compound; symmetry; system; method; remark; result
zinc-blende silicon carbide; -; Te_Si–V_Si, in the lowest form on its migration path; r2SCAN meta-GGA; "depends on the cell's size; not checked against measurements"; "lowest eigenvalue of the elastic dipole tensor in charge state 0 (positive for lattice expansion) -28.0 eV; intermediate principal elastic dipole component, charge 0 (sign convention: positive = expansive) 7.1 eV; maximum eigenvalue of the elastic dipole tensor Pij for q = 0 (positive = expansive) 13.5 eV"
baddeleyite-type hafnium oxide; -; Mg_Hf–Sn_Hf, in its lowest form at each charge; r2SCAN meta-GGA; not checked against measurements; "lowest eigenvalue of the elastic dipole tensor in charge state 0 (positive for lattice expansion) -5.4 eV; intermediate principal elastic dipole component, charge 0 (sign convention: positive = expansive) -1.2 eV; maximum eigenvalue of the elastic dipole tensor Pij for q = 0 (positive = expansive) 5.5 eV"
theta-Al2O3; C2/m; Hf on Al's site next to Hf on Al's site, in its lowest form at each charge; HSE06 hybrid DFT; "the pair may not be bound; not checked against measurements"; "lowest principal value of the defect elastic dipole, q = +2, Fermi energy at the valence-band maximum (expansion positive) 23.7 eV; intermediate principal component of the defect elastic dipole in charge state +2, Fermi energy at the valence-band maximum, positive for a defect that expands the host 27.9 eV; largest eigenvalue of the defect force-dipole tensor at charge +2, with the Fermi level at the valence band edge (positive when the defect expands the lattice) 32.7 eV"
sinoite (disilicon dinitride oxide); -; B_Si–F_O, in its lowest form at each charge; r2SCAN meta-GGA; not checked against measurements; "lowest eigenvalue of the elastic dipole tensor in charge state 0 (positive for lattice expansion) -6.8 eV; intermediate principal elastic dipole component, charge 0 (sign convention: positive = expansive) -3.2 eV; maximum eigenvalue of the elastic dipole tensor Pij for q = 0 (positive = expansive) 4.6 eV"